DFT results

Task: estimate the DFT-PBE result for a neutral Sb vacancy in InAlPSb (space group Pmm2) (32-atom cell, from the pure elements).
Answer: formation energy 1.9 eV

Q: What does DFT-PBEsol give for gallium-site germanium (site 1 of 2) in InGa2P3 (space group P3m1, #156) (1 out of 8) (remark: doubtful)?
A: The substitution energy is 1.4 eV.